Calculated properties

According to transition-state theory on RPBE with PBEsol's prefactor, a single Cu adatom on Sb-substituted Ru(0001) (Sb in 1/4 of the top layer) (remark: not checked against measurements; the added element's arrangement is assumed; the prefactor is assumed, and may be tenfold off) has a k_ex per path, adatom ↔ surface atom (T = 25 °C) of 0.047 s⁻¹, a k_ex per path, adatom ↔ surface atom (T = 100 °C) of 27 s⁻¹, a k_ex per path, adatom ↔ surface atom (T = 250 °C) of 38000 s⁻¹ and a k_ex per path, adatom ↔ surface atom (T = 400 °C) of 2.1e+06 s⁻¹.
According to HSE06 on r²SCAN geometries, an In atom (bonded to 5 O; to 6 O without the defect; 2.04 Å from the defect) at an O vacancy (charge 0; the missing O was bonded to 1 In and 2 Ga; nearest metals Ga at 1.6 Å, Ga at 1.9 Å, In at 2.0 Å, Ga at 3.2 Å and In at 3.2 Å) in amorphous InGaO_x (In/Ga = 3/1) (remark: such values missed their lab check, which had only other elements; a learned potential made the glass; the sign means little, as η is near 1) has a ¹¹⁵In NQCC (C_Q) of 64 MHz.
According to rev-vdW-DF2//r²SCAN+rVV10, the etch step (*O)2SiF(OH) + HF(g) + H2O(g) → (*O)SiF2(OH) + *OH + H2O(g) (HF breaking the Si-O back bond, with H2O as the proton's relay) on hydroxylated α-quartz SiO2(0001) surface with a geminal silanol density of 9.7 OH/nm² (1.44 nm² cell) (remark: r2SCAN+rVV10 missed its lab check on barriers; a higher saddle may lie on the way; the saddle covers only a later part of the step; the saddle covers only part of the step) has an activation energy of the reverse reaction, measured from the adsorbed products of 0.62 eV.
At the LAK + defect scattering theory level, Cl substituting for Si in an off-center position in LuSi in Cmcm, #63 (remark: not checked against measurements) shows an isotropic average of the dilute-limit defect resistivity per at.% of 33.5 μΩ cm per at.%.
According to LAK on r²SCAN+rVV10 geometries, 2H-WS2 (P63/mmc) with Nb on 2% of the W sites (3.7×10²⁰ cm⁻³) (bulk layered crystal, periodic array of neutral dopants, at the undoped r2SCAN+rVV10 lattice, no spin-orbit coupling) (remark: the same calculation in HSE06 missed its lab check) has a rigid-band m*_opt of the dopant-free host at matched hole concentration of 0.692 m_e and an unscreened Drude plasma frequency of the pure host with equivalent rigid-band hole doping of 0.856 eV.
At the r²SCAN level, an In atom (bonded to 5 O; 3.88 Å from the defect) at an O vacancy (charge 0; the missing O was bonded to 3 In; nearest metals In at 1.3 Å, In at 1.9 Å, In at 2.5 Å, In at 3.6 Å and In at 3.6 Å) in amorphous In-Ga-Zn oxide (In:Ga:Zn = 10:1:1) (remark: not checked against measurements; a learned potential made the glass; includes a lasting rearrangement of the glass; with the core hole its sign may differ) shows an initial-state ΔBE(In 1s) vs. the In mean in the defect-free film of 0.38 eV and an initial-state In 1s core-level binding energy shift relative to the same atom in the defect-free structure of -0.06 eV.
At the HSE level, fluorine incorporated in place of oxygen in an amorphous oxide of In, Ga and Zn in the atomic ratio 4:1:1 (mean over sites, Fermi level at the conduction band minimum, against ½F2 and ½O2) (remark: a learned potential made the glass; not checked against measurements; some sites trap no further electrons) shows a formation energy in charge state +1 of -1.33 eV.
At the ωB97M(2)//PBE0-D3(BJ) level, the gas-phase reaction TeMe(NEtMe) → TeMe + NEtMe (remark: not checked against measurements; spin-orbit coupling is treated only roughly) shows a BDE_298 of 177.5 kJ/mol.
According to RPBE + defect scattering theory, a P_Si center in Mo3Si in Pm-3n, #223 (remark: not checked against measurements) has a residual resistivity per atomic percent in the dilute limit of 0.431 μΩ cm per at.%.
At the r²SCAN+rVV10 level, a loss peak (mostly the Si-H stretch of SiH bonded to three Si) in the infrared difference spectrum (after less before, reacting groups only, field normal to the surface, 20 cm-1 line width) of the step O-H* + MoO2Cl2 → O-MoO2Cl* + HCl on fully passivated Si(100)-2×1 with one OH on each dimer atom along one side of the row and one H on each along the other (1.2 nm² cell) (remark: the product may have lower forms) shows a harmonic frequency ω of 2149 cm-1.
According to a collision-limit estimate on r²SCAN-D4//PBE0-D3(BJ), the gas-phase reaction Hf(NMe2)3(hmds) → Hf(NMe2)3 + hmds (hmds: bis(trimethylsilyl)amido) (remark: not checked against measurements) has a log₁₀ of the upper-bound high-pressure-limit rate coefficient in s⁻¹ at 200 °C of -28.3, a log₁₀ of the upper-bound high-pressure-limit rate coefficient in s⁻¹ at 300 °C of -19.6 and a log₁₀ of the upper-bound high-pressure-limit rate coefficient in s⁻¹ at 400 °C of -13.5.
At the transition-state theory on HSE06-D3(BJ)//r²SCAN+rVV10 level, HfCl4 adsorbed on a full inhibitor layer of (dimethylamino)trimethylsilane (bound by SiMe3(NMe2) + H* → SiC3H9* + C2H7N; 3.4 per nm²), less one molecule per cell, on amorphous TiO2 with 4.1 OH per nm² (1.46 nm² cell, gas at 10 Pa) (remark: not checked against measurements; one patch of a glass that a learned potential made; with estimated vibrations) shows a log10 of the equilibrium fractional coverage by the intact molecule at 250 °C, ignoring reactions of 0.0.
At the GGA-PBEsol level, the Si vacancy on the Si/Zr-terminated (111) surface of CrB-type ZrSi (ideal cut, lowest-energy termination) (remark: the same calculation in r2SCAN missed its lab check on pure metals' adatoms) shows a migration barrier along [1-10] of 3.15 eV, an E_f + E_m, diffusion ∥ [1-10], stoichiometric, 300 °C of 5.26 eV, an E_m⊥, migration barrier perpendicular to the [1-10] direction of 3.33 eV and a diffusion activation energy Q = E_f + E_m across [1-10], stoichiometric crystal at 300 °C of 5.44 eV.
At the r²SCAN+rVV10 level, the reaction Ru(EtCp)2 → C14H17Ru* + H* (by C-H scission, on the surface's metal atoms; Ru(EtCp)2 = bis(ethylcyclopentadienyl)ruthenium) at a full inhibitor layer of N,N-dimethylaniline (bound by PhNMe2 → C8H10N* + ½ H2; 2.2 per nm²), less one molecule per cell, on bare TiN(100) slab (1.78 nm² cell) (remark: an unconfirmed saddle; its electronic state is in doubt) shows a C–H distance between the reacting atoms in the transition state of 1.68 Å, a H–Ti distance between the reacting atoms in the transition state of 1.82 Å and a C–Ti distance between the reacting atoms in the transition state of 2.25 Å.
At the ωB97X-D3(BJ) level, gaseous ZnCl(OCH2CF3)⁻ (doublet, anion of: chloro(2,2,2-trifluoroethoxo)zinc) shows a zero-point energy correction of 1.286 eV.
At the LC-ωPBE level, a Si-centred dangling bond with mixed Si₂Ge back-bonding in HfO2/SiO2/Si0.5Ge0.5(001) strained to Si (0.6 Å into the Si0.5Ge0.5 from interface 4, the lower (001) face of Si0.5Ge0.5 against SiO2, total charge 0, reaction: Si• + H2 → Si-H + H) (remark: one path at one site in one model; the released atom ends up bonded, not free; the products have a lower arrangement; the same calculation in HSE06 missed its lab check) shows a reaction energy (negative = exothermic) of 0.35 eV.
At the r²SCAN on r²SCAN+rVV10 geometries level, H substituting for O at the 180° domain wall on (010) in ferroelectric orthorhombic (Pca2_1) Hf0.5Zr0.5O2 (with the tetragonal pattern kept and the polar layers in register, cations ordered in planes that alternate along c, charge +1, defect at (0.25, 0.75, 0.25) of the non-polar parent's cell, 3-fold O site, one defect per 53 Å² of wall, wall moving with oxygen staying in its cation tetrahedron) (remark: not checked against measurements; uncorrected for its images' field, which can attract the wall) shows an energy barrier for the domain wall to step through the defect in the easier direction of 0.057 eV, an energy barrier for the DW to step through the point defect, hard direction of motion of 0.091 eV, an overall migration barrier of the domain wall past the defect in the easier direction of 0.213 eV and a maximum cumulative energy rise as the domain wall passes the defect, harder direction of 0.230 eV.
At the r²SCAN level, Li on Ga's site next to N on O's site in β-Ga2O3 in C2/m (in its lowest form at each charge) (remark: not checked against measurements) shows a relaxation volume ΔV_rel of the +3 charge state, Fermi energy at the valence band edge of 7.7 Å3, a relaxation volume in charge state +3 with the Fermi level at the conduction band minimum of 29.3 Å3, a rate of change of the formation energy with equibiaxial tensile strain in (001), charge +3, Fermi level at the top of the valence band of -152 meV/% and a rate of change of formation energy with axial tensile strain, stress applied along [100] only, charge +3, electron chemical potential at the valence band maximum of -45 meV/%.
According to r²SCAN+rVV10//rev-vdW-DF2, the reaction Mo(PhEt)2* + O* → Mo(cyclo[C(CHCH3)CHCHCHCHCH])(PhEt)* + OH* on Mo(110) precovered with 4.6 O per nm² (1.75 nm² cell, PhEt: ethylbenzene) (remark: the same calculation in rev-vdW-DF2 missed its lab check on clean surfaces' barriers) has an E_a relative to separately adsorbed reactants of 1.65 eV.
According to transition-state theory on r²SCAN+rVV10, HfCl4 adsorbed on a full inhibitor layer of benzenethiol (bound by PhSH + OH* → C6H5S* + H2O; 4.2 per nm²), less one molecule per cell, on amorphous HfO2 with 6.7 OH per nm² (1.19 nm² cell) (remark: not checked against measurements; one patch of a glass that a learned potential made; with estimated vibrations) has an activation energy for molecular desorption from the Arrhenius equation at 250 °C of 1.23 eV, a log10 of the attempt frequency for molecular desorption in s⁻¹ at 250 °C of 18.6, a 150 °C rate constant for desorption as the intact molecule, as log10(k/s⁻¹) of 3.9, a 250 °C rate constant for desorption as the intact molecule, as log10(k/s⁻¹) of 6.7 and a 350 °C rate constant for desorption as the intact molecule, as log10(k/s⁻¹) of 8.6.
At the HSE06 on r²SCAN geometries level, a Ga atom (neighbours O at 1.83, 1.83 and 1.88 Å; nearest metal Ga at 3.14 Å; 1.73 Å from the defect) with the most spin in its sphere at an O vacancy (charge +1; the missing O was bonded to 2 Ga and 2 Zn; nearest metals Ga at 1.7 Å, Zn at 2.1 Å, Zn at 2.3 Å, Ga at 2.6 Å and Zn at 3.5 Å) in low-density a-InGaZnO4 model with ρ = 5.24 g·cm⁻³ (remark: a learned potential made the glass; the structure isn't a minimum in HSE06; this form is never the stable one in HSE06) shows a s-like net spin within the atom's PAW radius of 0.100 electrons, a p-orbital spin population in the atom's PAW sphere of 0.105 electrons and a net spin of d character in the atom's projector augmented-wave sphere of 0.010 electrons.
At the B2GP-PLYP-D3(BJ)//ωB97X-D3(BJ) level, the gas-phase dissociative ionization e⁻ + HfCl2(NMe2)2 → HfCl2(NMe2)⁺ + NMe2 + 2 e⁻ (remark: not checked against measurements) shows an E_th (thermochemical, 0 K) of 11.01 eV.
At the rev-vdW-DF2//r²SCAN+rVV10 level, the reaction CH3* + H* → CH4(g) (recombinative desorption) at an atom of a step's edge and a top atom bonded to it (Si-CH3 and C-H) on 4H-polytype SiC, (000-1) surface with bilayer steps, remaining dangling bonds terminated by H (2.62 nm² cell) (remark: r2SCAN+rVV10 missed its lab check on barriers) shows a ΔE‡ of 3.28 eV and a reverse reaction barrier relative to the adsorbed product state of 1.04 eV.
According to HSE06 on r²SCAN geometries, an O vacancy (charge +1; the missing O was bonded to 1 In and 2 Ga; nearest metals Ga at 1.6 Å, Ga at 2.0 Å, In at 2.5 Å, Zn at 3.4 Å and Zn at 3.5 Å) in amorphous In-Ga-Zn-O (In:Ga:Zn = 2:1:2) (remark: not checked against measurements; a learned potential made the glass; the structure isn't a minimum in HSE06; it may ionize in a larger cell; this form is never the stable one in HSE06) has an In, Ga and H hyperfine-induced ESR width (SD of the full spectrum about its centre) of 112.5 mT, a standard deviation of the full EPR spectrum due to In, Ga and H hyperfine splittings excluding the largest-contributing nucleus of 11.7 mT and a participation ratio (PR) of the spin density as a fraction of a roughly 160-atom cell of 0.025.
According to r²SCAN, interstitial C in α-TeO2 in P41212 (remark: a lower state may be missing; the spin is unsure) has an unpaired electron count at charge -2 of 0.0.
According to PBE0-D3(BJ)//ωB97X-D3(BJ), the gas-phase dissociative electron attachment e⁻ + GeMe3(SiMe3) → GeMe2(SiMe3)⁻ + CH3 (remark: not checked against measurements) has an E_th (thermochemical, 0 K) of 1.94 eV.
According to r²SCAN, a Zn atom (bonded to 4 O; 3.16 Å from the defect) at an O vacancy (charge +2; the missing O was bonded to 2 In and 2 Zn; nearest metals In at 1.8 Å, Zn at 2.2 Å, Zn at 2.5 Å, In at 2.9 Å and Zn at 3.2 Å) in amorphous InZnO_x (In/Zn = 1/5) (remark: such values missed their lab check; a learned potential made the glass) has an electric quadrupole interaction constant C_Q(⁶⁷Zn) of 16.4 MHz and an EFG asymmetry parameter η of 0.52.
According to rev-vdW-DF2//r²SCAN+rVV10, the reaction N-H* + ZrCl4 → N-ZrCl3* + HCl (first ligand exchange) on beta-Si3N4 (0001) surface, 6.0 NH2/nm² + 6.0 NH/nm² (1.50 nm² cell) (remark: not checked against measurements) has a ΔE_rxn from the separated reactants to the separated products of -0.06 eV, an energy change from the separated reactants to the separated products, at the energetically preferred site found of -0.56 eV, a reaction energy from separated reactants to adsorbed products, before desorption of -0.44 eV and a product desorption energy of 0.39 eV.
According to PBE0-D3(BJ), the gas-phase reaction CrCp2 + NH3 → CrCp(NH2) + CpH (remark: not checked against measurements; a ground state's spin is unsure) has a heat of reaction at 298 K (ΔH, negative if exothermic) of 110.6 kJ/mol and a reaction entropy at 298 K and 1 bar of 43 J/(mol K).
At the scalar-relativistic r²SCAN level, the gallium–yttrium neutral-atom pair in isolation (lowest electronic state found, spin-unrestricted) shows a ⟨S^2⟩ at 0.7 Å separation of 6.02, a ⟨S^2⟩ at 0.8 Å separation of 6.02, a ⟨S^2⟩ at 0.9 Å separation of 6.02, a ⟨S^2⟩ at 1 Å separation of 0.00, a ⟨S^2⟩ at 1.1 Å separation of 0.00 and a ⟨S^2⟩ at 1.2 Å separation of 0.00.
According to r²SCAN+rVV10, one Pt adatom on free-standing monolayer 1H-MoS2 with a pore made by emptying the three S columns around one ring (remark: this method missed its lab check) has a depth of the deepest binding site below the free-atom energy (positive if bound) of 6.40 eV, an energy at the penetration transition state, referenced to the free atom of -5.60 eV, an E_f at the lowest-energy site (μ_Pt = bulk Pt) of -0.29 eV, an E_TS for penetration vs. bulk Pt of 0.51 eV, an energy at the most stable site relative to an adatom on the pristine sheet of -3.28 eV and a saddle-point energy for permeation through the sheet, relative to an adatom on the pristine sheet of -2.49 eV.
At the HSE level, I on Ge's site in diamond-cubic Ge in Fd-3m (remark: an unsure finite-size correction; a charge may not be stable; this method missed its lab check on levels) shows a 0–0 transition energy for electron capture starting from charge state +2 of 0.48 eV, a relaxation energy for electron capture in charge state +2 of 0.06 eV, a peak emission energy E_em for electron capture at charge +2 (if radiative) of 0.42 eV and an emission FWHM at 300 K for electron capture in charge state +2 of 0.13 eV.